Computed values

r²SCAN+U gives cubic spinel cadmium dichromium tetraoxide a shortest Cr–O bond length of 2.01 Å and a shortest Cd–O bond length of 2.14 Å. r²SCAN+U gives trigonal Fe$_3$Ca$_3$SbSi$_2$O$_{14}$ [P321] a shortest Si–O bond length of 1.60 Å, a shortest Fe–O bond length of 1.88 Å, a shortest Sb–O bond length of 1.98 Å and a shortest Ca–O bond length of 2.37 Å. r²SCAN+rVV10 gives rhombohedral ordered Mg$_{0.5}$Cd$_{0.5}$Se$_{0.5}$S$_{0.5}$ [R3m] a shortest Mg–S bond length of 2.49 Å, a shortest Cd–S bond length of 2.54 Å and a shortest Mg–Se bond length of 2.57 Å. r²SCAN predicts that wurtzite-stannite copper cadmium germanium selenide has a shortest Cu–Se bond length of 2.40 Å, a shortest Ge–Se bond length of 2.40 Å and a shortest Cd–Se bond length of 2.65 Å. r²SCAN gives tetragonal FeNiN [P4/mmm] a shortest Ni–N bond length of 1.86 Å and a shortest Fe–N bond length of 1.98 Å. r²SCAN+rVV10 predicts that monoclinic LuO$_2$H$_2$Cl [P2$_1$/m] has a shortest O–H bond length of 0.97 Å, a shortest Lu–O bond length of 2.28 Å and a shortest H–Cl bond length of 2.45 Å. r²SCAN+U predicts that triclinic V$_6$Fe$_4$Mg$_3$O$_{24}$ [P-1] has a shortest V–O bond length of 1.63 Å, a shortest Fe–O bond length of 1.89 Å and a shortest Mg–O bond length of 2.01 Å. r²SCAN+U predicts that monoclinic Mn$_2$Na$_3$SbO$_6$ [C2/m] has a shortest Sb–O bond length of 2.01 Å, a shortest Mn–O bond length of 2.21 Å and a shortest Na–O bond length of 2.35 Å. r²SCAN predicts that orthorhombic CdLi$_2$SiO$_4$ [Pmn2$_1$] has a shortest Si–O bond length of 1.64 Å, a shortest Li–O bond length of 1.94 Å and a shortest Cd–O bond length of 2.17 Å. r²SCAN gives rhombohedral thulium aluminium borate (TmAl$_3$(BO$_3$)$_4$) [R32] a shortest B–O bond length of 1.37 Å, a shortest Al–O bond length of 1.86 Å and a shortest Tm–O bond length of 2.29 Å. r²SCAN+U predicts that monoclinic ScFeBa$_2$O$_5$ [P2$_1$/m] has a shortest Fe–O bond length of 1.86 Å, a shortest Sc–O bond length of 2.04 Å and a shortest Ba–O bond length of 2.64 Å. r²SCAN predicts that ThOs4As12 [Im-3] has a shortest Os–As bond length of 2.45 Å and a shortest Th–As bond length of 3.23 Å. r²SCAN+rVV10 predicts that trigonal Zn$_2$Ag$_2$Ba$_3$P$_4$ [P-3m1] has a shortest Zn–P bond length of 2.45 Å, a shortest Ag–P bond length of 2.51 Å and a shortest Ba–P bond length of 3.24 Å. r²SCAN gives orthorhombic CuSi$_2$P$_3$ [Imm2] a shortest Si–P bond length of 2.21 Å and a shortest Cu–P bond length of 2.26 Å. r²SCAN predicts that orthorhombic Bi$_2$OS$_2$ [Cmc2$_1$] has a shortest Bi–O bond length of 2.20 Å and a shortest Bi–S bond length of 2.71 Å. r²SCAN predicts that Y4CrOS6 [Pmn21] has a shortest Y–O bond length of 2.23 Å, a shortest Cr–S bond length of 2.39 Å and a shortest Y–S bond length of 2.66 Å. r²SCAN+rVV10 predicts that C4H9O3ReS [P212121] has a shortest H–C bond length of 1.09 Å, a shortest C–O bond length of 1.45 Å, a shortest Re–O bond length of 1.70 Å and a shortest C–S bond length of 1.82 Å. r²SCAN+rVV10 predicts that trigonal caesium antimony chloride [P-3m1] has a shortest Sb–Cl bond length of 2.51 Å and a shortest Cs–Cl bond length of 3.70 Å. r²SCAN+rVV10 gives orthorhombic lanthanum oxide nitrate (LaO(NO$_3$)) [Pcca] a shortest N–O bond length of 1.20 Å and a shortest La–O bond length of 2.35 Å. r²SCAN predicts that rhombohedral HgBaO$_2$ [R-3m] has a shortest Hg–O bond length of 1.96 Å and a shortest Ba–O bond length of 2.70 Å. r²SCAN+rVV10 predicts that trigonal ScAgTe$_2$ [P-3m1] has a shortest Sc–Te bond length of 2.94 Å and a shortest Ag–Te bond length of 2.99 Å. r²SCAN gives monoclinic SnTi$_9$O$_{20}$ [C2/m] a shortest Ti–O bond length of 1.89 Å and a shortest Sn–O bond length of 2.04 Å. r²SCAN predicts that Sr4Zr4O11 [Pm] has a shortest Zr–O bond length of 2.07 Å and a shortest Sr–O bond length of 2.50 Å. r²SCAN predicts that Sr2Cu(SeO3)3 [P-1] has a shortest Se–O bond length of 1.68 Å, a shortest Cu–O bond length of 1.96 Å and a shortest Sr–O bond length of 2.53 Å. r²SCAN gives rhombohedral TaSr$_3$LiO$_6$ [R-3c] a shortest Ta–O bond length of 2.00 Å, a shortest Li–O bond length of 2.30 Å and a shortest Sr–O bond length of 2.47 Å. r²SCAN predicts that cubic antiperovskite Ca3GeO [Pm-3m] has a shortest Ca–O bond length of 2.35 Å and a shortest Ca–Ge bond length of 3.33 Å. r²SCAN gives monoclinic Zr$_4$C$_3$ [C2/m] a shortest Zr–C bond length of 2.26 Å. r²SCAN predicts that monoclinic InKP$_2$S$_7$ [C2] has a shortest P–S bond length of 2.01 Å, a shortest In–S bond length of 2.61 Å and a shortest K–S bond length of 3.40 Å. r²SCAN+rVV10 predicts that rhombohedral thallium bismuth diselenide (TlBiSe$_2$) [R-3m] has a shortest Bi–Se bond length of 2.96 Å and a shortest Tl–Se bond length of 3.24 Å. r²SCAN predicts that orthorhombic lithium ozonide (LiO$_3$) [Imm2] has a NN O–O separation of 1.34 Å and a shortest Li–O bond length of 2.14 Å. r²SCAN gives tetragonal strontium tungsten oxide (SrWO$_4$) [P4/nbm] a shortest W–O bond length of 1.79 Å and a shortest Sr–O bond length of 2.60 Å. r²SCAN+rVV10 gives monoclinic tantalum trisulphide (TaS$_3$) [P2$_1$/m] a NN S–S separation of 2.30 Å and a shortest Ta–S bond length of 2.45 Å.